Calculations on rhombohedral ordered In₀.₂Al₀.₈As₀.₈P₀.₂ (R3m) with PBEsol yield an average electron effective mass of 0.34 m_0. With r2SCAN, we obtain for rhombohedral B₂Cs₂O₆Zr (R-3m) an average electron effective mass of 1.04 m_0. With r2SCAN-L, we obtain for orthorhombic AuSe₃SrY (Cmcm) an average electron effective mass of 0.24 m_0. Calculations on ZnGa2O4 (Imma) with r2SCAN yield an average electron effective mass of 0.25 m_0. With r2SCAN, we obtain for trigonal At₃Cs₂K (P-3m1) an average electron effective mass of 0.30 m_0. Calculations on rhombohedral CdMg₆S₇ (R3m) with PBEsol yield an average electron effective mass of 0.26 m_0. With r2SCAN, we obtain for triclinic ordered CaMg₂S₀.₅Se₂.₅ (P-1) (remark: doubtful) an average electron effective mass of 0.42 m_0. Calculations on monoclinic Hg₂Mg₃S₆Zn (Cm) with PBEsol yield an average electron effective mass of 0.15 m_0. With LMBJ, we obtain for KHgF (P4/nmm) an average electron effective mass of 0.40 m_0. With mBJ, we obtain for monoclinic Be₃MgO₄ (Cm) an average electron effective mass of 0.54 m_0. With rVV10, we obtain for monoclinic ordered HfS₁.₅Se₀.₅ (C2/m) an average electron effective mass of 0.45 m_0. With r2SCAN+D3(BJ), we obtain for trigonal HfO₆TiZr (P3m1) (remark: doubtful) an average electron effective mass of 2.77 m_0. With r2SCAN, we obtain for Cu2NiZrO4 (P2/m) an average electron effective mass of 0.92 m_0. Calculations on Cu2HgBrCl2I (P1) with GFN1-xTB (tight binding) yield an average electron effective mass of 0.31 m_0. Calculations on rhombohedral Ag₂F₆RbRh (R-3) with r2SCAN yield an average electron effective mass of 0.58 m_0. With r2SCAN+D3(BJ)-ATM, we obtain for tetragonal GeMgO₄Rb₂ (I-4) an average electron effective mass of 0.39 m_0.